First-principles data

low-density amorphous InGaZnO4 (4.75 g/cm³), O atom (neighbours Ga at 1.83 Å (which has 3 O), In at 2.13 Å (5 O), In at 2.15 Å (6 O); 2.91 Å from the defect) at an O vacancy (charge +1; the missing O was bonded to 2 Ga and 1 Zn; nearest metals Ga at 1.7 Å, Ga at 1.9 Å, Zn at 2.3 Å, Ga at 3.6 Å and In at 3.8 Å) by r2SCAN meta-GGA (remark: not checked against measurements; a learned potential made the glass; this form is never the stable one in HSE06) => ¹⁷O isotropic hfcc -36.5 MHz, smallest-magnitude principal value of the ¹⁷O hyperfine tensor -23.7 MHz, intermediate-magnitude principal value of the ¹⁷O hyperfine tensor -23.9 MHz, ¹⁷O hyperfine coupling A_zz (largest-magnitude principal value) -62.0 MHz
non-crystalline SiO2 with 4.1 surface OH groups per square nanometer, reaction [C4H12NSi]* + Mo(PhEt)2 → [C4H12NSi]Mo(PhEt)* + PhEt (Mo(PhEt)2 = bis(ethylbenzene)molybdenum) at a full inhibitor layer of bis(dimethylamino)dimethylsilane (bound by SiMe2(NMe2)2 + H* → SiC4H12N* + C2H7N; 2.1 per nm²), less one molecule per cell,, in-plane cell area 1.45 nm² by optB88-vdW//r2SCAN+rVV10 (remark: not checked against measurements; one patch of a glass that a learned potential made; the reference layer relaxed to a lower form; the slab has a lower form) => ΔE_rxn (separated reactants → adsorbed products) 0.80 eV, overall energy change of reaction from isolated reactants to isolated products 1.45 eV